formula; symmetry; functional; energy above the hull (EAH) [meV per atom]; E_coh [eV/atom]; volumetric mass density [g/cc]; ΔH_f (incl. SOC) [eV/atom]
monoclinic ZrTiRh₂Bi₂; No. 6; DFT (r2SCAN); 10; 5.01; 10.03; -0.662